Computed values

| formula | symmetry | theory | remark | result | experimental value |
|---|---|---|---|---|---|
| ordered AgIn₀.₅Al₀.₅Te₂ | #82 | HSE06+D3 | - | calculated smallest direct gap 1.68 eV; calculated fundamental gap including spin–orbit effects 1.45 eV; density 5.86 g cm⁻³; E_compound − E_competing phases 0 meV atom⁻¹ | - |
| ZnAlON | #156 | DFT-HSE06 | - | calculated smallest direct gap 3.83 eV | - |
| Ca₂NCl | #166 | DFT-HSE06 | - | calculated smallest direct gap 3.47 eV | - |
| Cs₂SiS₃ | #12 | DFT-HSE06 | - | calculated smallest direct gap 4.08 eV; calculated fundamental gap including spin–orbit effects 4.05 eV | - |
| Li₂CaGeSe₄ | #121 | HSE06+D3 | - | calculated smallest direct gap 2.03 eV; calculated fundamental gap including spin–orbit effects 2.02 eV; density 4.27 g cm⁻³; E_compound − E_competing phases 0 meV atom⁻¹ | - |
| Cu2HgSnTeSe3 | Cm | DFT-HSE06 | - | calculated smallest direct gap 0.29 eV; calculated fundamental gap including spin–orbit effects 0.19 eV | - |
| ordered Cd₀.₅Zn₀.₅GeP₂ | #82 | DFT-HSE06 | - | calculated smallest direct gap 1.90 eV; calculated fundamental gap including spin–orbit effects 1.83 eV | - |
| PrAsTe | #62 | DFT-HSE06 | 4f levels left out | calculated smallest direct gap 0.48 eV; calculated fundamental gap including spin–orbit effects 0.40 eV | - |
| ZnMnSi2O6 | P21/c | r2SCANh | - | calculated smallest direct gap 3.96 eV; density 4.15 g cm⁻³; E_compound − E_competing phases 20 meV atom⁻¹ | - |
| CaCN₂ | #166 | DFT-HSE06 | - | calculated smallest direct gap 5.59 eV; density 2.28 g cm⁻³; E_compound − E_competing phases -430 meV atom⁻¹ | density = 2.29 g/cm³ (given as specific gravity) |
| K₂NdBr₅ | #62 | DFT-HSE06 | 4f levels left out | calculated smallest direct gap 5.17 eV | - |
| K₃Zn₂HF₆ | #139 | DFT-HSE06 | - | calculated smallest direct gap 6.45 eV | - |
| Zn₃MoN₄ | #31 | DFT-HSE06 | - | calculated smallest direct gap 3.56 eV; calculated fundamental gap including spin–orbit effects 3.29 eV | - |
| LiGa₂AsSe₂ | #119 | r2SCAN+rVV10 | - | calculated smallest direct gap 1.36 eV | - |
| GdAlF₆ | #225 | DFT-HSE06 | - | calculated smallest direct gap 9.37 eV; calculated fundamental gap including spin–orbit effects 9.09 eV | - |
| Rb4Zn3F10 | I4/mmm | DFT-HSE06 | - | calculated smallest direct gap 7.82 eV | - |